Q: What does HSE give for a complex of F incorporated on the O sublattice and Hf incorporated on the Al sublattice in θ-Al2O3 (lowest-energy configuration for each charge state) (remark: not checked against measurements)?
A: The lowest principal value of the elastic dipole (positive if it expands the crystal) (charge 0) is 11.4 eV, the middle principal value of the elastic dipole (positive if it expands the crystal) (charge 0) is 14.7 eV and the highest principal value of the elastic dipole (positive if it expands the crystal) (charge 0) is 24.4 eV.

Q: What does r²SCAN give for a Fe interstitial defect in rhombohedral perovskite LaAlO3 (in the lowest-energy configuration along its migration path) (remark: rough, as the host's stress is far from linear; a rival form or path lies close; the supercell may bias an open shell's anisotropy; not checked against measurements)?
A: The lowest principal value of the elastic dipole (positive if it expands the crystal) (charge +3, Fermi level at the valence band top) is 16.5 eV, the middle principal value of the elastic dipole (positive if it expands the crystal) (charge +3, Fermi level at the valence band top) is 18.1 eV and the highest principal value of the elastic dipole (positive if it expands the crystal) (charge +3, Fermi level at the valence band top) is 39.0 eV.

Task: estimate the HSE result for a complex of P incorporated on the Si sublattice and P incorporated on the Si sublattice in tetragonal HfSiO4 [I41/amd] (lowest-energy configuration for each charge state) (remark: the pair may not be bound; not checked against measurements).
Answer: lowest principal value of the elastic dipole (positive if it expands the crystal) (charge +2, Fermi level at the valence band top) -10.2 eV, middle principal value of the elastic dipole (positive if it expands the crystal) (charge +2, Fermi level at the valence band top) -2.4 eV and highest principal value of the elastic dipole (positive if it expands the crystal) (charge +2, Fermi level at the valence band top) -2.2 eV

Q: What does HSE give for a complex of Bi on a lattice site and interstitial Si in Si (lowest-energy configuration for each charge state)?
A: The lowest principal value of the elastic dipole (positive if it expands the crystal) (charge 0) is 8.1 eV, the middle principal value of the elastic dipole (positive if it expands the crystal) (charge 0) is 9.6 eV and the highest principal value of the elastic dipole (positive if it expands the crystal) (charge 0) is 30.5 eV.

Q: What does GGA-PBEsol give for a complex of Al incorporated on the Ca sublattice and a Ca vacancy defect in cubic CaF2 [Fm-3m] (in the lowest-energy configuration along its migration path) (remark: a rival form or path lies close; not checked against measurements)?
A: The lowest principal value of the elastic dipole (positive if it expands the crystal) (charge -1, Fermi level at the valence band top) is 3.6 eV, the middle principal value of the elastic dipole (positive if it expands the crystal) (charge -1, Fermi level at the valence band top) is 5.2 eV and the highest principal value of the elastic dipole (positive if it expands the crystal) (charge -1, Fermi level at the valence band top) is 6.6 eV.

Task: estimate the HSE result for a complex of Mg incorporated on the Al sublattice and Y incorporated on the Al sublattice in AlN (lowest-energy configuration for each charge state) (remark: not checked against measurements).
Answer: lowest principal value of the elastic dipole (positive if it expands the crystal) (charge +1, Fermi level at the valence band top) 20.2 eV, middle principal value of the elastic dipole (positive if it expands the crystal) (charge +1, Fermi level at the valence band top) 22.0 eV and highest principal value of the elastic dipole (positive if it expands the crystal) (charge +1, Fermi level at the valence band top) 24.5 eV

Task: estimate the DD-r2SCAN result for a complex of Fe incorporated on the Ga sublattice and Li incorporated on the Ga sublattice in monoclinic Ga2O3 (lowest-energy configuration for each charge state) (remark: the supercell may bias an open shell's anisotropy; not checked against measurements).
Answer: lowest principal value of the elastic dipole (positive if it expands the crystal) (charge 0) -1.7 eV, middle principal value of the elastic dipole (positive if it expands the crystal) (charge 0) 0.7 eV and highest principal value of the elastic dipole (positive if it expands the crystal) (charge 0) 1.9 eV

Task: estimate the DD-r2SCAN result for a complex of C incorporated on the N sublattice and P incorporated on the Si sublattice in sinoite (Si2N2O) (lowest-energy configuration for each charge state) (remark: the pair may not be bound; not checked against measurements).
Answer: lowest principal value of the elastic dipole (positive if it expands the crystal) (charge -2, Fermi level at the valence band top) 5.5 eV, middle principal value of the elastic dipole (positive if it expands the crystal) (charge -2, Fermi level at the valence band top) 12.4 eV and highest principal value of the elastic dipole (positive if it expands the crystal) (charge -2, Fermi level at the valence band top) 21.6 eV

Q: What does r²SCAN give for a complex of B incorporated on the Si sublattice and N incorporated on the C sublattice in 4H-SiC [P63mc] (lowest-energy configuration for each charge state) (remark: not checked against measurements)?
A: The lowest principal value of the elastic dipole (positive if it expands the crystal) (charge 0) is -14.8 eV, the middle principal value of the elastic dipole (positive if it expands the crystal) (charge 0) is -14.8 eV and the highest principal value of the elastic dipole (positive if it expands the crystal) (charge 0) is -0.3 eV.

Task: estimate the HSE result for a complex of Fe incorporated on the Ga sublattice and a Be interstitial defect in GaN (lowest-energy configuration for each charge state) (remark: not checked against measurements).
Answer: lowest principal value of the elastic dipole (positive if it expands the crystal) (charge +2, Fermi level at the valence band top) 9.1 eV, middle principal value of the elastic dipole (positive if it expands the crystal) (charge +2, Fermi level at the valence band top) 9.7 eV and highest principal value of the elastic dipole (positive if it expands the crystal) (charge +2, Fermi level at the valence band top) 10.7 eV

Q: What does r²SCAN give for a complex of C incorporated on the O sublattice and Y incorporated on the Zr sublattice in HfZrO4 [Pc] (chemically ordered alloy, most stable configuration at every charge state) (remark: not checked against measurements)?
A: The lowest principal value of the elastic dipole (positive if it expands the crystal) (charge +1, Fermi level at the valence band top) is 7.9 eV, the middle principal value of the elastic dipole (positive if it expands the crystal) (charge +1, Fermi level at the valence band top) is 11.9 eV and the highest principal value of the elastic dipole (positive if it expands the crystal) (charge +1, Fermi level at the valence band top) is 21.1 eV.

Task: estimate the DD-r2SCAN result for Al on Y's site next to F on O's site in cubic Y2O3 [Ia-3] (in its lowest form at each charge) (remark: the supercell may bias an open shell's anisotropy; not checked against measurements).
Answer: lowest principal value of the elastic dipole (positive if it expands the crystal) (charge 0) -13.4 eV, middle principal value of the elastic dipole (positive if it expands the crystal) (charge 0) -9.8 eV and highest principal value of the elastic dipole (positive if it expands the crystal) (charge 0) -7.8 eV

Task: estimate the r²SCAN result for a complex of Nb incorporated on the Sn sublattice and Zn incorporated on the Sn sublattice in cassiterite (SnO2) (lowest-energy configuration for each charge state) (remark: not checked against measurements).
Answer: lowest principal value of the elastic dipole (positive if it expands the crystal) (charge -1, Fermi level at the valence band top) -3.1 eV, middle principal value of the elastic dipole (positive if it expands the crystal) (charge -1, Fermi level at the valence band top) -2.1 eV and highest principal value of the elastic dipole (positive if it expands the crystal) (charge -1, Fermi level at the valence band top) 2.1 eV

Q: What does HSE give for a complex of C incorporated on the O sublattice and Hf incorporated on the Si sublattice in low quartz (SiO2) (lowest-energy configuration for each charge state) (remark: depends on the cell's size; the supercell may bias an open shell's anisotropy; not checked against measurements)?
A: The lowest principal value of the elastic dipole (positive if it expands the crystal) (charge +1, Fermi level at the valence band top) is -16.1 eV, the middle principal value of the elastic dipole (positive if it expands the crystal) (charge +1, Fermi level at the valence band top) is 3.9 eV and the highest principal value of the elastic dipole (positive if it expands the crystal) (charge +1, Fermi level at the valence band top) is 16.9 eV.

Task: estimate the HSE result for a complex of Mg on a lattice site and Sn on a lattice site in cubic C [Fd-3m] (lowest-energy configuration for each charge state).
Answer: lowest principal value of the elastic dipole (positive if it expands the crystal) (charge +1, Fermi level at the valence band top) 34.6 eV, middle principal value of the elastic dipole (positive if it expands the crystal) (charge +1, Fermi level at the valence band top) 76.1 eV and highest principal value of the elastic dipole (positive if it expands the crystal) (charge +1, Fermi level at the valence band top) 83.6 eV

Q: What does GGA-PBEsol give for interstitial vanadium (V, which isn't a vacancy) in α-quartz GeO2 [P3121] (in the lowest form on its migration path) (remark: a rival form or path lies close; the supercell may bias an open shell's anisotropy; not checked against measurements)?
A: The lowest principal value of the elastic dipole (positive if it expands the crystal) (charge +2, Fermi level at the valence band top) is 0.4 eV, the middle principal value of the elastic dipole (positive if it expands the crystal) (charge +2, Fermi level at the valence band top) is 2.1 eV and the highest principal value of the elastic dipole (positive if it expands the crystal) (charge +2, Fermi level at the valence band top) is 5.5 eV.